| compound | system | functional | remark | electron affinity [eV] |
|---|---|---|---|---|
| InS | 2D slab, +0.8% uniaxial strain in its plane, at right angles to a shortest lattice vector | DFT (r2SCAN) | - | 4.44 |
| ReNbS₄ | 2D slab, +0.8% biaxial strain in its plane | DFT (LDA) | - | 4.86 |
| PtSSe | 2D slab | BLYP | - | 4.19 |
| ZrSSe | 2D slab | DFT (PBE) | doubtful | 5.18 |
| Hf2Pt2Se3S5 | sheet, +3% biaxial strain in its plane | HSE06@PBE | - | 4.48 |
| InGaSe2 | sheet | DFT (r2SCAN) | doubtful | 4.36 |
| VS₂ | 2D slab | DFT (PBE) | - | 5.86 |
| ordered InCl₀.₅Br₀.₅ | 2D slab, +2% biaxial strain in its plane | HSE06@PBE | doubtful | 2.42 |